DFT results

At the DFT-r2SCAN level, Mg_i in amorphous NbN (relaxed from the largest voids, mean over sites) (remark: a learned potential made the glass) shows a Bader effective charge of Mg at the easiest hop's saddle, positive for electron loss of 1.65 e, a volume of the Bader basin of Mg at the easiest hop's saddle of 5.2 Å3, a local magnetic moment of Mg at the transition state of the lowest-barrier jump of 0 Bohr magnetons and a minimum Mg–neighbour separation at the saddle point of the most facile hop of 1.98 Å. At the DFT-r2SCAN level, Mg on Mo's site in Mo (space group Im-3m) (108-site supercell) shows a Bader charge on Mg of 1.51 e, a shortest magnesium-molybdenum distance of 2.78 Å, a displacement of Mg from the ideal lattice site of 0.00 Å, a number of atoms in the first coordination shell around Mg of 14, a relaxation volume of 0.9 Å3 and a one-third of the trace of the elastic dipole tensor of 1.6 eV. At the DFT-r2SCAN level, C on N's site next to Mg on B's site in BN (space group F-43m) (charge 0, atom: Mg with 3 N at 1.83 Å and 1 C at 1.91 Å, part of the defect) shows a Mg Bader charge q (ground state) of 1.55 e. At the DFT-r2SCAN level, Mg in an interstitial position in tantalum(III) nitride (space group P-62m) shows a Bader charge on Mg of 1.58 e, a Mg site moment, m(Mg) of 0 Bohr magnetons, a relaxation volume of 12.0 Å3, a shortest magnesium-nitrogen distance of 2.05 Å and a shortest magnesium-tantalum distance of 2.29 Å.